transition-state theory with Eckart tunneling on ωB97M-V//ωB97X-D3(BJ) gives Ru(CO)4 + HCl → RuHCl(CO)4 (gas phase, oxidative addition) (remark: this method missed its lab check on rates; part of the path wasn't followed, so the barrier may be higher; overstated, as the saddle lies below the reactants; may be far slower at low pressure) a log10 of the reaction probability per collision (100 °C, high-pressure limit) of -1.7, a log10 of the reaction probability per collision (200 °C, high-pressure limit) of -2.2, a log10 of the reaction probability per collision (300 °C, high-pressure limit) of -2.6 and a log10 of the reaction probability per collision (400 °C, high-pressure limit) of -2.8.

optB88-vdW//rev-vdW-DF2 gives adsorbed CH3F on Al-terminated Al3Ti(110) (remark: the same calculation in rev-vdW-DF2 missed its lab check) an adsorption energy (negative if bound) of -0.28 eV and a formation energy (against CH4(g), HF(g) and H2(g)) of 0.80 eV.

rev-vdW-DF2 with HSE06 band edges gives phosphorus in an interstitial position in bixbyite indium oxide [Ia-3, cubic] (chemical potentials referenced to the elemental phases) (remark: a lower state may be missing; an unsure finite-size correction; not checked against measurements) a formation energy with Fermi level in mid gap of -2.30 eV and a most stable charge with Fermi level in mid gap of 5 e.

transition-state theory on r2SCAN+rVV10 gives MoCl5 adsorbed on a full inhibitor layer of acetylacetone (enol) (bound by Hacac → C5H7O2* + ½ H2; 2.7 per nm²), less one molecule per cell, on bare W(110) (1.48 nm² cell, gas at 10 Pa) (remark: not checked against measurements; with estimated vibrations) a log10 of the equilibrium fractional coverage by the intact molecule, ignoring reactions (400 °C) of 0.0.

r2SCAN+rVV10 gives an F atom (in C4F4; bonded to C; F-C 1.31 Å; one of 2 alike) of reacted hexafluorobutadiene (split into 2 × F (on Al) and C4F4 (on Al and Ni)) on clean (110) surface of NiAl (adsorbate coverage of 1.08 per nm²) (remark: other products may be lower) a height above the adsorbate-free surface's top heavy atom of 3.9 Å.

r2SCAN+rVV10 gives NiCp2 adsorbed on bare Si(100), with buckled dimers (p(2×2)) (adsorbed without dissociation, 0.85/nm²) (remark: partly dissociated, with a bond stretched by over 18%) a deformation energy of the surface of 0.96 eV, a deformation energy of the adsorbate of 1.82 eV, an interaction energy of the deformed adsorbate and surface of -5.53 eV and a nonlocal dispersion term of the adsorption energy of -0.59 eV.

PBEsol gives Ti-site-substituted SrTiO3 in the perovskite structure (1 Hf per 4 f.u.) (epitaxial (111) film, misfit strain -2%, P1 symmetry, a ≤ b ≤ c in pseudocubic notation) (remark: not checked against measurements; for one orientation of the dopants; omits the quantum motion that keeps real SrTiO3 non-polar; includes local shifts around the defects) a mean polar displacement of Ti along a of 0.017 Å, a mean polar displacement of Ti along b of 0.001 Å and a mean polar displacement of Ti along c of 0.064 Å.

PBEsol ΔSCF on r2SCAN+rVV10 geometries gives an O atom (bonded to S, and to Hf of the surface; one of 2 alike) of intact adsorbed MeSO3H on hydroxylated (-111) surface of monoclinic HfO2 with 2.3 terminal and 2.3 bridging OH groups per nm² (adsorbate coverage of 0.76 per nm²) (remark: not checked against measurements; at best metastable, as a reacted form is lower) a core-level O 1s binding-energy shift (relative to O bonded to S in gaseous MeSO3H) of -0.08 eV.

HSE06 on r2SCAN geometries (VASP) gives substitutional Ge on the C site at the (5,3) triple Shockley stacking fault on the (0001) plane in silicon carbide [P63mc, hexagonal] (polytype 4H, Zhdanov numbers along the outward normal of the Si face, net charge 0) (remark: not checked against measurements) a segregation energy (on the site nearest the fault plane, negative if bound, from the bulk's cubic site) of 0.007 eV and a segregation energy (on the lowest site near the fault, negative if bound, from the bulk's cubic site) of 0.001 eV.

r2SCAN-D4/SMD//B3LYP-D4 with 12 explicit outer waters gives the reaction [Sc(HO2)2(H2O)4]⁺ + HO2⁻ ⇌ [Sc(HO2)3(H2O)3] + H2O in water (ligand, in any protonation state: peroxide) (remark: the same calculation in ωB97M-V/SMD missed its lab check; the method's mean absolute error on like measurements is 1.9 log units) a log10 of the binding constant at 25 °C of 2.4.

r2SCAN + transition-state theory with a kT/h prefactor predicts that a Si dangling bond (backed by three Si) near the interface of HfSiO4 on Si(001) (0.5 Å into the Si from interface 2, the lower (001) face of Si against HfSiO4, total charge +1, reaction: Si-H + H on an anion → bare Si + H2) (remark: one path at one site in one model; the H2 is bound to the site; the reactants have a lower arrangement; the same calculation in HSE06 missed its lab check) has a log10 of the zero-point-corrected forward rate per second (at 125 °C) of 1.0 and a log10 of the zero-point-corrected forward rate per second (at 400 °C) of 6.1.

LAK on r2SCAN geometries gives an In atom (bonded to 5 O at 2.02 to 2.36 Å) in amorphous indium gallium zinc oxide with an atomic ratio of In:Ga:Zn = 5:1:3 (non-defective cell, melt-quench realization 3) (remark: such values missed their lab check, which had only other elements; a learned potential made the glass) a quadrupole coupling C_Q of ¹¹⁵In of 201 MHz.

r2SCAN with semicore states gives an O atom (bonded to 2 In and 2 Zn at 1.99 to 2.22 Å) in amorphous In-Ga-Zn oxide (In:Ga:Zn = 5:1:6) (defect-free, quenched sample 4) (remark: such values missed their lab check; a learned potential made the glass) a quadrupole coupling C_Q of ¹⁷O of 1.40 MHz.

HSE06 on r2SCAN+rVV10 geometries gives a free-standing wurtzite (P6_3mc) AlN(0001) slab with 5 cation layers (bare, faces named by its polarization as cut) (remark: not checked against measurements; the film left that phase as it relaxed, and what it became depends on the search) an excess energy per surface area (mean of both faces, relative to the crystal) of 2.619 J/m², an energy relative to the bulk wurtzite (P63mc) phase of 544.7 meV per cation and a vacuum level at the polarization's positive face minus that at its negative face of -0.05 eV.

HSE06-D3(BJ)//r2SCAN+rVV10 gives the reaction HfCl4 → HfCl3* + Cl* (with one of the surface's OH pulled off it and onto the Hf) on Cu2O(100) with 5.6 bridging OH per nm² (a model of copper's native oxide) (1.43 nm² cell) (remark: r2SCAN+rVV10 missed its lab check on barriers; a lower path may exist) an activation barrier (from the adsorbed state) of 0.64 eV and a transition-state energy (relative to the separated reactants) of -1.28 eV.

ωB97M-V//ωB97X-D3(BJ) gives gaseous RuO2⁻ (anion of: ruthenium dioxide) a ground-state spin multiplicity of 2.